{"compound": "Mg3SiTe", "space_group": "R-3m", "method": "an optimally tuned hybrid with spin-orbit coupling", "calculated electronic band gap [eV]": 1.2}
{"compound": "Na₄Zr₂Si₃O₁₂", "space_group": "R3̄c", "method": "hybrid DFT (HSE06)", "calculated electronic band gap [eV]": 6.1}
{"compound": "Pt₂GeSi", "space_group": "Pmn2₁", "method": "DFT (r2SCAN)", "volume [Å³ per atom]": 16}
{"compound": "MgZn₂Be₂Te₅", "space_group": "C2", "method": "hybrid DFT (HSE06)", "calculated smallest valence-to-conduction band separation at the same k-point [eV]": 3.25}
{"compound": "Cs₂LuF₅", "space_group": "Cmcm", "method": "hybrid DFT (HSE06)", "calculated smallest valence-to-conduction band separation at the same k-point [eV]": 7.68, "calculated E_g (with SOC) [eV]": 7.57}
{"compound": "Mg₄TeSe₃", "space_group": "R3m", "method": "hybrid DFT (HSE06)", "calculated smallest valence-to-conduction band separation at the same k-point [eV]": 2.46}
{"compound": "Mg2CdTe3", "space_group": "Cc", "method": "r²SCAN+rVV10", "mass density [g cm⁻³]": 4.46, "E_hull (compound itself excluded from the hull) [meV atom⁻¹]": 2, "cohesive energy E_c [eV per atom]": 2.94}
{"compound": "NiCu₂Be₂", "space_group": "I4/mmm", "method": "DFT (r2SCAN)", "calculated electronic band gap [eV]": 0.0}
{"compound": "Ba₃In(BO₃)₃", "space_group": "R3̄", "system": "Be_B defect", "method": "the study of a defect (r²SCAN, against HSE06's band edges)", "dopant formation energy at mid-gap [eV]": 0.35}
{"compound": "LaNi₂In₂(401̄) surface", "space_group": "C2/m", "system": "NM calculation", "method": "DFT (PBEsol)", "E_vac − E_F [eV]": 3.8}
{"compound": "NaCrF₆(102) surface", "space_group": "P4₂/mcm", "method": "r²SCAN+U+rVV10", "specific surface energy [J/m²]": 0.2}
{"compound": "Hg3Ti5Br4Cl6", "space_group": "Cm", "method": "hybrid DFT (HSE06)", "calculated smallest valence-to-conduction band separation at the same k-point [eV]": 1.17, "calculated E_g (with SOC) [eV]": 1.09}